| compound | symmetry | system | theory | remark | step dipole moment per period (positive if it lowers the work function) [D] |
|---|---|---|---|---|---|
| Co (cobalt) | P6_3/mmc, no. 194 | [0001]-oriented step edge on the (10-10) face, one-layer step derived from non-reconstructed vicinal (4-1-30), 8.6 Å terraces capped by a narrowly spaced plane pair, energetically preferred edge termination at the PBEsol level, its lowest-coordination site being Co with 7 nearest neighbors | RPBE on rescaled PBEsol geometries | such dipoles came out smaller than the few measured ones | 0.171 |